| crystal | space group | theory | density [g/cm³] | energy above competing phases [meV/atom] | cohesive energy [eV/atom] |
|---|---|---|---|---|---|
| KNaO | P6̄2m | DFT (r2SCAN) | 2.71 | 64 | 2.79 |